Task: estimate the r2SCAN+rVV10 result for Ru₂AuAgSe₅ (P2₁/c).
Answer: ρ 8.70 g/cm3, ΔE vs. competing phases 53 meV/atom, E_coh per atom 4.11 eV per atom and total DOS at the Fermi energy 0.18 per eV per atom

Q: What does PBEsol+DMFT at 600 K with a fixed double counting, paramagnetic give for ScTaMn4 (R3m) (double counting: fixed, bands: pbesol, kelvin: 600)?
A: The DMFT spectral gap in the paramagnetic state is 0.0 eV, the DMFT mass renormalization is 2.42, the linear specific-heat coefficient γ (DMFT, per f.u.) is 74.4 mJ/(mol K²), the maximum persistent local magnetic moment along one axis in the paramagnetic state (DMFT) is 1.29 Bohr magnetons and the max. local √⟨m_z²⟩ (DMFT) is 2.43 Bohr magnetons.